How well do first-principles methods describe MgSr (Pm-3m)?

Lattice constant a
- lab: 3.9 Å (CsCl type)
- lab: 3.908 Å (CsCl type)
- lab: 3.91 Å (B2)
- calculated, DFT-PBEsol: 4.13 Å